Calculated properties

LuPd2Sn in Fm-3m, r2SCAN structure / HSE06 + Boltzmann transport with a constant relaxation time (remark: the same calculation in r2SCAN missed its lab check on Hall coefficients for a constant mean free path) / ordinary weak-field Hall coefficient at 295 K (negative if electron-like) 2.96 ×10⁻¹⁰ m³/C
surface step NbCl<sub>5</sub>* + SiI<sub>3</sub>* → NbCl<sub>4</sub>* + SiClI<sub>3</sub>* on the silicon-terminated (10-12) face of NbSi<sub>2</sub> / optB88-vdW//rev-vdW-DF2 (remark: the same calculation in rev-vdW-DF2 missed its lab check; a lower path, on which other bonds change too, may exist; further bonds break past the saddle) / activation barrier from the separately adsorbed reactants 0.95 eV
TiSi in Pnma, no. 62, interstitial Ti (Ti<sub>i</sub>), forcing a single Si atom off its regular site / r2SCAN + defect scattering theory (remark: not checked against measurements; only the initial slope, as a whole at.% may add far less; less reliable, as a host atom has left its site; it's magnetic in only some functionals) / residual resistivity in the dilute limit (averaged over directions) 106 μΩ cm per at.% / residual resistivity in the dilute limit (along a) 109 μΩ cm per at.% / residual resistivity in the dilute limit (along b) 106 μΩ cm per at.% / residual resistivity in the dilute limit (along c) 104 μΩ cm per at.%
an isolated pair of neutral Ar and Rb atoms, lowest electronic state found, relative to the separate atoms / scalar-relativistic CCSD(T) (remark: not checked against measurements) / interaction energy (0.4 Å apart) 2423.5 eV / interaction energy (0.45 Å apart) 1747.9 eV / interaction energy (0.5 Å apart) 1270.9 eV / interaction energy (0.6 Å apart) 730.4 eV / interaction energy (0.7 Å apart) 460.8 eV / interaction energy (0.8 Å apart) 306.8 eV
bare Mo(110), ordered monolayer of the thiol C6H5F9S (R-SH → RS* + ½ H2, R = 1H,1H,2H,2H-perfluorohexyl), 2.86 molecules per nm², 1 per cell / r2SCAN+rVV10 on rev-vdW-DF2 geometries (remark: not checked against measurements) / reaction energy per molecule (from the uncoated surface and the gas, negative if favourable) -3.17 eV / work function of the uncoated surface 4.76 eV
hexafluorobutadiene adsorbed on bare anatase TiO2(101), non-dissociative adsorption, θ = 0.86 nm⁻² / r2SCAN+rVV10 (remark: at best metastable, as a reacted form is lower in r2SCAN+rVV10) / net Bader charge on the adsorbate 0.00 e / vacuum level shift on adsorption -0.61 eV
α-quartz SiO<sub>2</sub>(0001) with a geminal silanol density of 9.7 nm⁻², C atom (in C12H33HfN4; bonded to 3 H and C; C-C 1.51 Å) of reacted Hf(NEtMe)4 (turned into C12H33HfN4 (with H from the slab, on O)), areal coverage of 0.70 per square nanometer / r2SCAN on r2SCAN+rVV10 geometries (remark: other products may be lower) / Bader charge of C (ground state) 0.00 e / Bader charge of C (with the core hole, counting its charge) -1.11 e / adsorbate's gain of Bader electrons with the core hole (which overstates the charge transfer) 0.06
Ni<sub>2</sub>HfSi<sub>2</sub> in I4/mmm, no. 139, (101) single crystal, transport along [010], fully diffuse surface scattering (p = 0) / r2SCAN + a Boltzmann size-effect model (remark: not checked against measurements; its bulk resistivity comes from a calculation that missed its lab check) / square-wire resistivity at 295 K (5 nm wide) 45.4 μΩ cm / square-wire resistivity at 295 K (10 nm wide) 29.9 μΩ cm / square-wire resistivity at 295 K (20 nm wide) 22.3 μΩ cm
Si(100)-(2×1) with two H atoms per dimer, one at each end, C atom (in C5H6F3O2; bonded to H, O and 2 C) of reacted trifluoroacetylacetone (enol) (turned into C5H6F3O2 (with H from the slab, on Si)), areal coverage of 0.85 per square nanometer / HSE06 ΔSCF on r2SCAN+rVV10 geometries (remark: not checked against measurements; other products may be lower) / core-level C 1s binding-energy shift (relative to C bonded to O and 2 C in gaseous Htfac, 1.24, 1.41 and 1.54 Å from its heavy neighbours) -2.05 eV
pristine m-HfO<sub>2</sub>(001), ordered monolayer of the phosphonic acid C12H27O3P (R-PO(OH)2 → RPO3H* + H*, R = dodecyl, H* on a surface anion), surface density 2.53 molecules per nm², 2 in each cell / optB88-vdW on rev-vdW-DF2 geometries (remark: not checked against measurements; protons moved, so the layer isn't quite the equation's product; includes a rearrangement of the surface) / reaction energy per molecule (from the uncoated surface and the gas, negative if favourable) -5.04 eV
*AlClI<sub>2</sub> → *AlClI + *I on Al<sub>3</sub>Ti(110) (Al-terminated) / rev-vdW-DF2 / Al-I distance in the transition state (breaking bond) 3.05 Å / magnitude of the transition state's imaginary frequency (rigid slab) 20 cm-1 / net Bader charge on the adsorbate in the transition state -1.27 e / zero-point correction to the forward barrier -0.01 eV
Pca2₁ ZrO<sub>2</sub> with 6.25% Nd on cation sites, compensated by vacancies on 1.56% of O sites, (001)-oriented film at +2% biaxial strain, single Zr<sub>30</sub>Nd<sub>2</sub>O<sub>63</sub> special quasirandom structure / r2SCAN+rVV10 / volume per cation site 35.44 Å³ / mean polar displacement of the anions from their fluorite sites 0.247 Å / mean in-plane stress (positive if tensile) 7.4 GPa
a-InGaZnO<sub>4</sub> functionalized with OH at 6.9 groups/nm², surface Ga atom (bonded to 4 O, and to N of the adsorbate; 0.7 Å below the adsorbate-free surface's top heavy atom) beside intact adsorbed HfCp(NMe2)3, areal coverage of 0.86 per square nanometer / r2SCAN+rVV10 (remark: one small patch, and a learned potential made the glass; the surface is metastable, as it has a lower form) / shortest bond length Ga-O 1.87 Å / longest bond length Ga-O 2.01 Å / bond length Ga-N (to the adsorbate) 1.99 Å
tetragonal P42/nmc ZrO<sub>2</sub> with Zn and W substituting 3.12% and 3.12% of the cations, respectively, 0 GPa, Zr<sub>30</sub>ZnWO<sub>64</sub> quasirandom supercell, single configuration / r2SCAN+rVV10 (remark: not checked against measurements) / mean optical permittivity 5.10
gas-phase reaction Al(C2H5)2(MeCp) → AlH(C2H5)(MeCp) + C2H4 / CCSD(T)//PBE0-D3(BJ) (remark: the same calculation in ωB97M-V missed its lab check on main-group barriers) / activation enthalpy at 298 K (one step) 161.8 kJ/mol
decomposition of the AlF adsorbate to Al and F adatoms on ruthenium (0001) / optB88-vdW//rev-vdW-DF2 (remark: the same calculation in rev-vdW-DF2 missed its lab check) / activation barrier from the adsorbed reactant 1.83 eV / energy of the transition state relative to the gas-phase reactant -1.01 eV
a-InGaO (In:Ga = 1:1), O atom (bonded to 1 In and 2 Ga at 1.82 to 2.14 Å), undefected host, quenched structure no. 4 / r2SCAN with semicore states (remark: such values missed their lab check; a learned potential made the glass) / quadrupole coupling C_Q of ¹⁷O 6.48 MHz
aqueous conversion of [Ga(CHN4)(H2O)5]²⁺ (octahedral, singlet, ligand bound by 1 ring N) to [Ga(CH2N4)(OH)(H2O)4]²⁺ (octahedral, singlet, ligand bound by 1 ring N, protonated at ring N), balanced by liquid water; ligand, in any protonation state: tetrazolate / LC-ωPBE-D3(BJ)/SMD//B3LYP-D4 with no outer waters (remark: not checked against measurements) / standard Gibbs energy change at 25 °C -3.3 kJ/mol
amorphous mixed oxide of indium, gallium and zinc in the atomic proportions 5:1:3, Zn atom (bonded to 4 O at 1.86 to 2.23 Å), undefected host, quenched structure no. 4 / HSE06 on r2SCAN geometries (remark: such values missed their lab check; a learned potential made the glass) / quadrupole coupling C_Q of ⁶⁷Zn 38.5 MHz
F atom transfer from adsorbed SiHF<sub>3</sub> to the Si-terminated (112) surface of tetragonal MoSi<sub>2</sub>, leaving SiHF<sub>2</sub>* / RPBE//rev-vdW-DF2 (remark: not checked against measurements) / reaction energy (each species adsorbed separately) -0.79 eV
ferroelectric o-phase (Pca21) ZrO<sub>2</sub> (001) layer between two grounded Mo (110) contacts, single-domain ferroelectric 8 cation planes thick, misfit taken up by straining bcc Mo, abrupt interfaces, taking P = 0 for cubic fluorite / r2SCAN+rVV10 (remark: this method missed its lab check; includes any change in the interface's bonding) / change in the electron barrier on polarization switching (pointing away from the electrode minus toward it) 0.20 eV / change in the electron barrier on polarization switching (pointing away from the electrode minus toward it, scaled to a thick film) 0.20 eV / effective screening length 0.017 Å
beta-Si<sub>3</sub>N<sub>4</sub> in P6<sub>3</sub>/m, no. 176, Ta incorporated on the Si sublattice (Ta<sub>Si</sub>), N↑ − N↓ equivalent to 1 μB at q = 0 and 0 μB at q = -1 / r²SCAN (remark: the spin is unsure; a lower electronic state was found; such values missed their lab check) / relaxation energy (charge 0, from the geometry of charge -1) 1.23 eV / Huang Rhys factor (charge 0, from the geometry of charge -1) 27 / effective phonon energy (charge 0, along the 0/-1 configuration coordinate) 40 meV / relaxation energy (charge -1, from the geometry of charge 0) 0.95 eV / Huang Rhys factor (charge -1, from the geometry of charge 0) 21 / effective phonon energy (charge -1, along the 0/-1 configuration coordinate) 38 meV
Ir(111)-(2×2)-O (θ = 1/4, fcc sites), C atom (in C14H17Ru; bonded to 2 H and 2 C; one of 2 alike) of the adsorbed product of the step Ru(EtCp)2 → C14H17Ru* + H* (Ru(EtCp)2 dissociates at a C-H bond of an ethyl's CH3), areal coverage of 0.98 per square nanometer / r2SCAN ΔSCF on r2SCAN+rVV10 geometries (remark: its lab check passed, but had no case like this; the product may have lower forms) / core-level C 1s binding energy (from the Fermi level, calibrated to one measured line) 283.59 eV
anatase TiO<sub>2</sub>/GeO<sub>2</sub> (001) superlattice, 3 and 1 cation planes in turn, stress-free, space group P-4m2, the ideal anatase cell's axes a ≤ b, single domain at 0 K and fixed strain / r2SCAN+rVV10 with PBEsol's Born charges and ε∞ (remark: this method missed its lab check) / permittivity between fields of ±1 MV/cm (normal to the layers) 17.7 / polarization induced by 1 MV/cm (normal to the layers) 1.48 μC/cm² / energy density stored at 1 MV/cm (normal to the layers) 0.75 J/cm³
rutile TiO2 with 1 La for Ti and 1 Ta for Ti in 16 formula units, lowest arrangement found, stress-free, space group P1, the ideal rutile cell's axes a ≤ b / PBEsol on r2SCAN+rVV10 geometries (remark: not checked against measurements; the rutile cell is partly reconstructed; the rutile cell can't hold a distortion that may lower it) / mean Born effective charge of La along a 4.21 e / mean Born effective charge of La along b 4.47 e / mean Born effective charge of La along c 5.35 e / mean Born effective charge of O along a -2.90 e / mean Born effective charge of O along b -2.95 e / mean Born effective charge of O along c -3.54 e
the gas-phase reaction Ge(OiPr)4 + HF → GeF(OiPr)3 + iPrOH / PBE0-D3(BJ) (remark: not checked against measurements) / reaction enthalpy at 298 K -19.0 kJ/mol / reaction entropy at 298 K and 1 bar 59 J/(mol K)
4H-SiC in P63mc, F on C's site, 4H polytype, charge +2, spin 1/2, on the quasi-cubic site of C, about Cs symmetry, nucleus: C with 4 Si at 1.87 to 1.89 Å, 4.55 Å from the atom with the most spin, mean of 2 alike / HSE06 (remark: this charge is never the stable one) / isotropic ¹³C hyperfine coupling a 17.2 MHz / axial ¹³C hyperfine coupling b (A∥ = a + 2b) 0.54 MHz / net spin on the atom (in its Voronoi cell) 0.009 electrons / net s spin on the atom (in its PAW sphere) 0.002 electrons / net p spin on the atom (in its PAW sphere) 0.003 electrons
Al-rich antiphase boundary on (1 0 0) with displacement vector 1/2[1 -1 0] in L12 Al3Lu / RPBE (remark: not checked against measurements) / antiphase boundary energy (at the chemical potential of elemental Al) 0.315 J/m²
HfSiO<sub>4</sub> in I4<sub>1</sub>/amd, no. 141, N incorporated on the O sublattice (N<sub>O</sub>), q = -1, point group Cs / HSE06 at r2SCAN's lattice / bond length N-Si (at the defect) 1.646 Å
a-GaZnO (Ga:Zn = 2:1), Ga atom (neighbours O at 1.83, 1.84, 1.84 and 1.90 Å; nearest metal Zn at 3.00 Å; 4.76 Å from the defect) at an O vacancy (charge +1; the missing O was bonded to 2 Ga and 1 Zn; nearest metals Ga at 1.8 Å, Zn at 2.4 Å, Ga at 3.0 Å, Ga at 3.1 Å and Ga at 3.2 Å) / HSE06 on r2SCAN geometries (remark: not checked against measurements; a learned potential made the glass; this method's Ga and In couplings were 30 to 70% too small in two measured radicals; the isotropic part lacks core polarization; this form is never the stable one in HSE06) / isotropic ⁶⁹Ga hyperfine coupling 63.5 MHz / principal ⁶⁹Ga hyperfine value (smallest in size) 60.5 MHz / principal ⁶⁹Ga hyperfine value (middle in size) 60.9 MHz / principal ⁶⁹Ga hyperfine value (largest in size) 68.9 MHz
GaP, B incorporated on the Ga sublattice (B<sub>Ga</sub>), using elemental reference phases for the atomic chemical potentials / HSE06 (remark: not checked against measurements) / formation energy with Fermi level in mid gap 1.33 eV / most stable charge with Fermi level in mid gap 0.00 e / formation energy with Fermi level at valence band top (charge 0) 1.33 eV
beryllium-substituted zincblende Al<sub>0.75</sub>Sc<sub>0.25</sub>N with a cation-site dopant fraction of 18.8% balanced by vacancies at 6.25% of the nitrogen positions, 0 GPa, Al<sub>27</sub>Sc<sub>12</sub>Be<sub>9</sub>N<sub>45</sub> quasirandom supercell, single configuration / r2SCAN+rVV10 / effective coordination number of Al 3.9 / mean bond length of Al 1.896 Å / effective coordination number of Sc 3.6 / mean bond length of Sc 2.058 Å / effective coordination number of Be 3.2 / mean bond length of Be 1.712 Å